Calculated properties

An O atom (bonded to 1 In, 1 Ga and 2 Zn; 3.82 Å from the defect) at interstitial H (charge -1; as a hydroxyl; nearest metals In at 2.4 Å, Zn at 2.5 Å, Ga at 2.6 Å, Zn at 2.9 Å and In at 3.0 Å) in amorphous InGaZnO$_4$ was studied in LAK on r2SCAN geometries (remark: such values missed their lab check; a learned potential made the glass; the structure isn't a minimum in HSE06; it may ionize in a larger cell; metals trap two of the electrons, and in HSE06 such forms are almost never as stable as charge +1), where its C_Q (e²qQ/h) of ¹⁷O equals 2.72 MHz.